{"formula": "monoclinic La2ScAlO6", "sg": "Pm", "xc": "PBE", "calculated band-gap energy [eV]": 4.0}
{"formula": "monoclinic Sn3GeSe4", "sg": "Pm", "case": "biaxial ε∥ = -1%, (001) plane", "xc": "HSE06@PBE", "calculated band-gap energy [eV]": 0.7}